First-principles data

Within DFT-PBEsol, Sn substituting for Ti (site 3 of 4) in Hf3Ti4CN6 [R3m] (8.33% Sn) is found to have a N(E) within ~0.4 eV of E<sub>F</sub> of 0.352 states/eV per atom.